Computed values

Cs3F2Cl (P-3m1) was studied in GGA-PBEsol (remark: doubtful), where its hole mass (harmonic mean over directions) equals 3.667 m_e.
Cd3ZnS2Te2 (R3m) was studied in r²SCAN, where its hole mass (harmonic mean over directions) equals 0.278 m_e.